First-principles data

GAM predicts that a neutral missing aluminum atom (site 1 of 2) in tetragonal HgAl$_{2}$S$_{4}$ (space group I-4) (35-site supercell) has a total spin magnetic moment of the cell of 3.003 Bohr magnetons and a largest local magnetic moment (spin contribution) of 0.429 Bohr magnetons.

HSE03 predicts that bismuth on the selenium site (site 4 of 4) in trigonal InGaSe$_{2}$ (space group P3m1) (1 of 16 replaced) (remark: doubtful) has a total spin magnetic moment of the cell of 0.000 Bohr magnetons and a largest local magnetic moment (spin contribution) of 0.000 Bohr magnetons.

hybrid DFT (HSE06) predicts that platinum on the nickel site (site 1 of 2) in T′-La$_{4}$Ni$_{3}$O$_{8}$ (1 of 6 replaced) has a total spin magnetic moment of the cell of 4 Bohr magnetons and a largest local magnetic moment (spin contribution) of 0.981 Bohr magnetons.

DFT (r2SCAN) gives chlorine on the sulfur site (next to 6 Ca) in trigonal Ca$_{2}$MgS$_{3}$ (space group P-3m1) (1 of 12 replaced) (remark: doubtful) a total spin magnetic moment of the cell of 0.320 Bohr magnetons and a largest local magnetic moment (spin contribution) of 0.017 Bohr magnetons.

DFT (LDA) predicts that arsenic on the oxygen site (site 1 of 2) in orthorhombic Al$_{2}$O$_{3}$ (space group Pbcn) (1 of 24 replaced) has a total spin magnetic moment of the cell of 1 Bohr magnetons and a largest local magnetic moment (spin contribution) of 0.293 Bohr magnetons.

DFT (r2SCAN) predicts that tantalum at a substitutional site in trigonal Ge (space group P-3m1) (1 of 36 replaced) has a total spin magnetic moment of the cell of 1 Bohr magnetons and a largest local magnetic moment (spin contribution) of 0.576 Bohr magnetons.

hybrid DFT (HSE06) gives N substituting for O (next to 1 Nb and 2 V) in VNbO4 (space group I-4m2) (1 in 20) a total spin magnetic moment of the cell of 7 Bohr magnetons and a largest local magnetic moment (spin contribution) of 1.653 Bohr magnetons.

GAM predicts that phosphorus on the oxygen site in rhombohedral CdPbO$_{3}$ (space group R-3) (1 of 18 replaced) has a total spin magnetic moment of the cell of 1.047 Bohr magnetons and a largest local magnetic moment (spin contribution) of 0.404 Bohr magnetons.

r²SCAN0 predicts that cadmium on the indium site (site 3 of 4) in trigonal In$_{2}$AlP$_{3}$ (space group P3m1) (1 of 16 replaced) (remark: doubtful) has a total spin magnetic moment of the cell of 0.000 Bohr magnetons and a largest local magnetic moment (spin contribution) of 0.000 Bohr magnetons.

r²SCAN+D3(BJ) gives tin on the arsenic site in monoclinic CsZnAs (space group C2/m) (1 of 12 replaced) (remark: doubtful) a total spin magnetic moment of the cell of 0.333 Bohr magnetons and a largest local magnetic moment (spin contribution) of 0.066 Bohr magnetons.

r²SCAN+D3(BJ) gives a neutral missing chlorine atom (site 3 of 3) in monoclinic TaCl$_{4}$ (space group C2/m) (40-site supercell) a total spin magnetic moment of the cell of 1 Bohr magnetons and a largest local magnetic moment (spin contribution) of 0.307 Bohr magnetons.

HSE03 gives a neutral iron interstitial in trigonal BaOsFeO$_{6}$ (space group P312) (27-site supercell) a total spin magnetic moment of the cell of 16 Bohr magnetons and a largest local magnetic moment (spin contribution) of 4.045 Bohr magnetons.

r²SCAN+rVV10 predicts that Ga substituting for Ge in K3GeSe3 (space group C2/m) (1 in 4) (remark: doubtful) has a total spin magnetic moment of the cell of 0.500 Bohr magnetons and a largest local magnetic moment (spin contribution) of 0.063 Bohr magnetons.

BEEF-vdW predicts that iron on the nickel site in Ni$_{2}$SiO$_{4}$ spinel (1 of 8 replaced) has a total spin magnetic moment of the cell of 18 Bohr magnetons and a largest local magnetic moment (spin contribution) of 3.637 Bohr magnetons.

DFT (r2SCAN) predicts that chlorine on the oxygen site (site 1 of 4) in monoclinic MgHfTi$_{2}$O$_{7}$ (space group C2) (1 of 21 replaced) has a total spin magnetic moment of the cell of 1 Bohr magnetons and a largest local magnetic moment (spin contribution) of 0.537 Bohr magnetons.

r²SCAN+rVV10 gives antimony on the molybdenum site (site 1 of 3) in monoclinic WMo$_{3}$SSe$_{7}$ (space group Pm) (1 of 12 replaced) a total spin magnetic moment of the cell of 0.999 Bohr magnetons and a largest local magnetic moment (spin contribution) of 0.267 Bohr magnetons.